Within hybrid DFT (HSE06), monoclinic RbPt2Se2S (space group C2/m) is found to have a volume of 26.4 Å³/atom.

Within hybrid DFT (HSE06), the neutral calcium self-interstitial in monoclinic K2CaSn2S4 (space group C2/m) (supercell of 27 atoms) is found to have a largest shift of a host atom of 2.862 Å.

The (001) surface of tetragonal Cu4MnSe4 (space group I-42m) (5.6 Å thick film) was studied in PET-OMat-S (machine-learned potential), where its surface energy equals 0.53 J/m2.

An indium dopant on an yttrium site (next to 2 B and 4 Se) in tetragonal Y5BSe4 (space group I4/m) (sublattice concentration 1/15) was studied in r2SCAN-L, where its density of states within about 0.4 eV of the Fermi level equals 0.398 states/eV per atom.

Within r2SCAN+D3(BJ), a free-standing 2D crystal of ordered PtSe1.5Te0.5 is found to have an ionization energy of 5.43 eV.

Within DFT (r2SCAN), a neutral antimony vacancy in monoclinic CsSnSb (space group C2/m) (36-atom host supercell, chemical potentials taken from the elemental phases) is found to have a formation energy of 1.00 eV.

Within WC, the (010) surface of Mn2Fe2Co (space group Fmmm) (3.9 Å film) (remark: doubtful: it includes the strain energy of another functional's geometry) is found to have a surface energy of 2.99 J/m2.

Within PET-MAD-S 1.6 (machine-learned potential), a carbon dopant on a nitrogen site in trigonal Sc3N2 (space group P-3m1) (sublattice concentration 1/14) is found to have a substitution energy of 2.55 eV.

Within hybrid DFT (HSE06), orthorhombic Mn2PtNi9 (space group Cmmm) is found to have a density of states within about 0.4 eV of the Fermi level of 0.266 states/eV per atom, a spin polarisation near the Fermi level of -24.91 % and a largest spin moment on one atom of 3.966 μB.

Within DFT (PBEsol), a neutral chlorine vacancy (site 2 of 2) in tetragonal Fr2AsCl5 (space group I4mm) (32-atom host supercell, chemical potentials taken from the elemental phases) is found to have a formation energy of 2.63 eV.

The (100) surface of tetragonal Mg4CuZn (space group I422) (6.5 Å thick film) was studied in r2SCAN+D3(BJ), where its work function equals 3.47 eV.

The (001) surface of YPo (space group Fm-3m) (9.4 Å film) was studied in r2SCAN+rVV10 (remark: doubtful), where its work function equals 2.86 eV.

Within DFT (PBEsol), orthorhombic CoNi5Cu10 (space group Cmmm) is found to have a net magnetic moment of 0.15 μB/atom.

Within HISS, the (010) surface of monoclinic InGa2Al2P5 (space group Cm) (5.9 Å thick film) is found to have a calculated band gap of 1.47 eV.

Within DFT (r2SCAN), the (11-20) surface of rhombohedral Pb4SnSe4Te (space group R-3m) (4.3 Å thick film) is found to have an ionization energy of 4.83 eV.

Sn2Ge2STe3 (space group Cm) was studied in revPBE0 (remark: doubtful), where its onset of strong absorption (10 per μm) equals 1.386 eV, its reflectance at 589 nm equals 66.08 %, its refractive index at 589 nm equals 8.364, its extinction coefficient at 589 nm equals 3.307, its refractive index at 193 nm equals 1.197 and its extinction coefficient at 193 nm equals 2.124.